Simulation summary

[r2SCAN ΔSCF on r2SCAN+rVV10 geometries] pristine Cu(111), Si atom (in SiH; bonded to H, and to 4 Cu of the surface) of the adsorbed product of the step SiH2* → SiH* + H* (earlier: SiH4 dissociates at its bond to H, then the fragment gives H to the face), coverage 1.14 per nm² (remark: not checked against measurements; the product may have lower forms): EB(Si 2p3/2) + Φ(adsorbate-free surface) − EB(Si 2p3/2 of Si bonded to 4 H in gas-phase SiH4) = -3.40 eV, silicon 2p3/2 chemical shift (initial-state part, relative to silicon bonded to 4 H in SiH4 vapour, after adding the work function of the surface without adsorbates) = 1.06 eV, final-state (FS) term of the Si 2p3/2 CLS (ref. Si bound to 4 H in SiH4 gas, adsorbate-free surface WF added) = -4.46 eV
[r2SCAN ΔSCF on r2SCAN+rVV10 geometries] Si(100)-(2×1) slab with one OH at the same end of every dimer in a row and one H at the opposite end, Si atom (in SiH2; bonded to 2 H, and to 2 O of the surface) of the adsorbed product of the step O-H* + O-SiH2Cl* → (O)2SiH2* + HCl (earlier: SiH2Cl2 binds at O-H and loses Cl as HCl), coverage 0.85 per nm² (remark: not checked against measurements; the surface is metastable, as it has a lower form; the product may have lower forms): EB(Si 2p3/2) − EB(Si 2p3/2, Si bonded to 2 H and 2 Cl in SiH2Cl2 gas) = -2.45 eV, initial-state term of the Si 2p3/2 BE shift against Si with bonds to 2 H and 2 Cl in SiH2Cl2 vapour = -1.14 eV, final-state contribution to the Si 2p3/2 core-level shift relative to Si bonded to 2 H and 2 Cl in gas-phase SiH2Cl2 = -1.31 eV
[r2SCAN ΔSCF on r2SCAN+rVV10 geometries] silanol-terminated SiO2 (α-cristobalite, (101) face) with 4.9 single ≡Si–OH sites per nm², Si atom (in C10H28GeO2SbSi2; bonded to 3 C and Sb; one of 2 alike) of the adsorbed product of the step O-Ge(OEt)3* + Sb(SiMe3)3 → O-Ge(OEt)2(Sb(SiMe3)2)* + SiMe3(OEt) (earlier: Ge(OEt)4 binds at O-H and loses OEt as EtOH), coverage 0.61 per nm² (remark: not checked against measurements; the product may have lower forms; less sure, as electrons probably drifted into a level that the hole pulls down): core-level Si 2p3/2 binding-energy shift (relative to Si bonded to 3 C and Sb in gaseous Sb(SiMe3)3) = 0.50 eV, final-state (screening) part of the Si 2p3/2 shift (relative to Si bonded to 3 C and Sb in gaseous Sb(SiMe3)3) = -0.52 eV
[r2SCAN ΔSCF on r2SCAN+rVV10 geometries] fluorinated monoclinic HfO2(001), with 7.6 bridging F per nm², Si atom (bonded to 3 C and Cl) of intact adsorbed SiMe3Cl, coverage 0.95 per nm² (remark: not checked against measurements; one of several forms of this termination; the surface is metastable, as it has a lower form; at best metastable, as a reacted form is lower): ΔBE(Si 2p3/2) vs. Si bonded to 3 C and 1 Cl in Me3SiCl(g) = 0.25 eV, initial state contribution to the Si 2p3/2 XPS shift relative to Si bonded to 3 C and Cl in SiMe3Cl vapour = 1.18 eV, final-state contribution to the Si 2p3/2 core-level shift vs. Si bonded to 3 C and Cl in gas-phase SiMe3Cl = -0.93 eV
[r2SCAN ΔSCF on r2SCAN+rVV10 geometries] α-Al2O3(1-102) after hydroxylation, with 4.1 OH/nm² in terminal and 4.1 OH/nm² in bridging positions, Si atom (in Cl3Si; bonded to 3 Cl, and to O of the surface) of reacted SiCl4 (split into Cl3Si (on O) and Cl (on Al)), coverage 0.82 per nm² (remark: not checked against measurements; other products may be lower): Si 2p3/2 core-level shift with respect to Si bound to 4 Cl atoms in gaseous SiCl4 = -0.75 eV, initial-state term of ΔEB(Si 2p3/2) relative to Si attached to 4 Cl in SiCl4 gas = 0.08 eV, final-state relaxation contribution to the Si 2p3/2 chemical shift from silicon bonded to 4 chlorine atoms in the free SiCl4 molecule = -0.83 eV
[r2SCAN ΔSCF on r2SCAN+rVV10 geometries] Ir(111), with a quarter layer of O in fcc hollows (2×2), Si atom (in C2H7NSi; bonded to H and N, and to O and Ir of the surface) of reacted SiH3(NMe2) (split into C2H7NSi (on Ir and O), H (on Ir) and OH (with O from the slab, with no bond to the surface)), coverage 0.98 per nm² (remark: not checked against measurements; other products may be lower): core-level Si 2p3/2 binding-energy shift (relative to Si bonded to 3 H and N in gaseous SiH3(NMe2), after adding the adsorbate-free surface's work function) = -0.75 eV, initial-state part of the Si 2p3/2 shift (relative to Si bonded to 3 H and N in gaseous SiH3(NMe2), after adding the adsorbate-free surface's work function) = 1.95 eV, final-state (screening) part of the Si 2p3/2 shift (relative to Si bonded to 3 H and N in gaseous SiH3(NMe2), after adding the adsorbate-free surface's work function) = -2.70 eV
[r2SCAN ΔSCF on r2SCAN+rVV10 geometries] unterminated 4H-SiC(11-20) surface, Si atom (bonded to 3 C and N) of intact adsorbed SiMe3(NMe2), coverage 0.93 per nm² (remark: not checked against measurements; at best metastable, as a reacted form is lower): ΔBE(Si 2p3/2) vs. Si bonded to N and 3 C in Me3SiNMe2(g) = 0.93 eV, initial-state contribution to the Si 2p3/2 core-level shift relative to Si bonded to N and 3 C in gaseous SiMe3(NMe2) = 2.26 eV, CLS_FS of Si 2p3/2 with respect to Si bonded to N and 3 C in gaseous SiMe3(NMe2) = -1.33 eV
[PBEsol ΔSCF on r2SCAN+rVV10 geometries] (2×1)-reconstructed Si0.5Ge0.5(100) with each dimer atom capped by a single Cl, Si atom (in C6H16NSi; bonded to 2 H and N, and to Cl of the surface) of reacted SiH3(NiPr2) (split into C6H16ClNSi (with Cl from the slab, with no bond to the surface) and H (on Ge)), coverage 0.82 per nm² (remark: not checked against measurements; one random arrangement of the alloy; other products may be lower): Si 2p3/2 photoelectron binding-energy shift ΔEb, taking Si bonded to 3 H and N in gaseous SiH3(NiPr2) as zero = -0.13 eV
[r2SCAN ΔSCF on r2SCAN+rVV10 geometries] bare Ge(100), with buckled dimers (p(2×2)), Si atom (in Cl3Si; bonded to 3 Cl, and to Ge of the surface) of the adsorbed product of the step SiCl3* → SiCl2* + Cl* (earlier: Si2Cl6 dissociates at its bond to SiCl3; SiCl3 = trichlorosilyl), coverage 0.78 per nm² (remark: not checked against measurements; the product may have lower forms): Si 2p3/2 binding energy minus that of Si bonded to 3 Cl and Si in gaseous Si2Cl6 = -2.14 eV, initial-state contribution to the Si 2p3/2 core-level shift relative to Si bonded to 3 Cl and Si in gas-phase Si2Cl6 = -0.27 eV, Si 2p3/2 final-state shift vs. Si with 3 Cl and one Si as nearest neighbors in Si2Cl6 vapor = -1.87 eV
[HSE06 ΔSCF on r2SCAN+rVV10 geometries] clean GaAs(110), Si atom (bonded to N and 3 C; one of 2 alike) of intact adsorbed SiMe3(NHSiMe3), coverage 0.74 per nm² (remark: not checked against measurements): core-level Si 2p3/2 binding-energy shift relative to Si bonded to N and 3 C in gaseous SiMe3(NHSiMe3) = 0.28 eV
[RPBE ΔSCF on r2SCAN+rVV10 geometries] p(2×2)-O/Pt(111) (0.25 ML, fcc hollow), Si atom (in C3H9Si; bonded to 3 C, and to O of the surface) of reacted SiMe3Cl (split into C3H9Si (on O) and Cl (on Pt)), coverage 0.94 per nm² (remark: not checked against measurements; other products may be lower): work-function-corrected Si 2p3/2 BE shift (adsorbate-free surface Φ added) relative to Si bonded to 3 C and Cl in gas-phase TMSCl = -1.19 eV
[PBEsol ΔSCF on r2SCAN+rVV10 geometries] clean monoclinic ZrO2(-111) surface, Si atom (in C2H6ClSi; bonded to 2 C and Cl, and to O of the surface) of reacted SiMe2Cl2 (split into C2H6ClSi (on O and Zr) and Cl (on Zr)), coverage 0.75 per nm² (remark: not checked against measurements; other products may be lower): core-level Si 2p3/2 binding-energy shift (relative to Si bonded to 2 C and 2 Cl in gaseous SiMe2Cl2) = -1.09 eV
[PBEsol ΔSCF on r2SCAN+rVV10 geometries] bare GaN(10-10), Si atom (bonded to 2 H and 2 I) of intact adsorbed SiH2I2, coverage 1.01 per nm² (remark: not checked against measurements; at best metastable, as a reacted form is lower; less sure, as electrons probably drifted into a level that the hole pulls down): EB(Si 2p3/2) − EB(Si 2p3/2, Si bonded to 2 H and 2 I in SiH2I2 gas) = -0.59 eV
[r2SCAN ΔSCF on r2SCAN+rVV10 geometries] bare Rh(111), Si atom (bonded to 3 Rh of the surface) of intact adsorbed SiH2, coverage 1.01 per nm² (remark: not checked against measurements; partly dissociated, with a bond stretched by over 18%; at best metastable, as a reacted form is lower): EB(Si 2p3/2) + Φ(adsorbate-free surface) − EB(Si 2p3/2 of Si bonded to 2 H in gas-phase SiH2) = -4.14 eV, silicon 2p3/2 chemical shift (initial-state part, relative to silicon bonded to 2 H in SiH2 vapour, after adding the work function of the surface without adsorbates) = 0.49 eV, final-state (FS) term of the Si 2p3/2 CLS (ref. Si bound to 2 H in SiH2 gas, adsorbate-free surface WF added) = -4.63 eV
[PBEsol ΔSCF on r2SCAN+rVV10 geometries] wurtzite ZnO(10-10) fluorinated to 11.9 F/nm², Si atom (in ClH2Si; bonded to 2 H and Cl, and to F of the surface) of reacted SiH2Cl2 (split into ClFH2Si (with F from the slab, with no bond to the surface) and Cl (on Zn)), coverage 0.75 per nm² (remark: not checked against measurements; the surface is metastable, as it has a lower form; other products may be lower): EB(Si 2p3/2) − EB(Si 2p3/2, Si bonded to 2 H and 2 Cl in SiH2Cl2 gas) = -0.08 eV
[PBEsol ΔSCF on r2SCAN+rVV10 geometries] bare C54-TiSi2(001), Si atom (bonded to O and 3 C) of intact adsorbed SiMe3(OMe), coverage 0.64 per nm² (remark: not checked against measurements; the thin slab distorts; the surface is metastable, as it has a lower form; at best metastable, as a reacted form is lower; a bond of the surface opens; the hole is probably overscreened in this small cell): core-level Si 2p3/2 binding-energy shift (relative to Si bonded to O and 3 C in gaseous SiMe3(OMe), after adding the adsorbate-free surface's work function) = -0.30 eV
[RPBE ΔSCF on r2SCAN+rVV10 geometries] bare Pd(111), Si atom (in SiH; bonded to H, and to 3 Pd of the surface) of reacted SiH2I2 (split into SiH (on Pd), H (on Pd) and 2 × I (on Pd)), coverage 0.95 per nm² (remark: not checked against measurements; other products may be lower): Si 2p3/2 CLS (reference: Si bonded to 2 H and 2 I in SiH2I2 gas, adsorbate-free surface WF added) = -3.27 eV
[PBEsol ΔSCF on r2SCAN+rVV10 geometries] Ru(0001), with a full layer of H in fcc hollows, Si atom (bonded to 2 H and 2 N, and to 3 Ru of the surface) of intact adsorbed SiH2(NEt2)2, coverage 0.63 per nm² (remark: not checked against measurements; at best metastable, as a reacted form is lower): core-level Si 2p3/2 binding-energy shift (relative to Si bonded to 2 H and 2 N in gaseous SiH2(NEt2)2, after adding the adsorbate-free surface's work function) = -0.43 eV
[PBEsol ΔSCF on r2SCAN+rVV10 geometries] clean In0.5Ga0.5As(110), Si atom (in H2ISi; bonded to 2 H and I, and to As of the surface) of reacted SiH2I2 (split into H2ISi (on As) and I (on In)), coverage 0.69 per nm² (remark: not checked against measurements; the alloy is an ordered stand-in; other products may be lower): EB(Si 2p3/2) − EB(Si 2p3/2, Si bonded to 2 H and 2 I in SiH2I2 gas) = -2.10 eV
[r2SCAN ΔSCF on r2SCAN+rVV10 geometries] pristine Re(0001), Si atom (in C3H9Si; bonded to 3 C, and to 3 Re of the surface) of the adsorbed product of the step SiMe3(NMe2) → SiMe3* + NMe2*, coverage 0.95 per nm² (remark: not checked against measurements; the product may have lower forms): core-level Si 2p3/2 binding-energy shift (relative to Si bonded to N and 3 C in gaseous SiMe3(NMe2), after adding the adsorbate-free surface's work function) = -1.01 eV, initial-state part of the Si 2p3/2 shift (relative to Si bonded to N and 3 C in gaseous SiMe3(NMe2), after adding the adsorbate-free surface's work function) = 1.73 eV, final-state (screening) part of the Si 2p3/2 shift (relative to Si bonded to N and 3 C in gaseous SiMe3(NMe2), after adding the adsorbate-free surface's work function) = -2.74 eV
[PBEsol ΔSCF on r2SCAN+rVV10 geometries] β-Si3N4(0001) termination carrying 6.0 NH2 + 6.0 NH per nm², Si atom (in a molecule with no bond to the surface; bonded to 3 O and C) of intact adsorbed SiPh(OMe)3, coverage 0.67 per nm² (remark: not checked against measurements): Si 2p3/2 XPS binding-energy shift relative to Si bonded to 3 O and C in gas-phase PTMS (phenyltrimethoxysilane) = -0.57 eV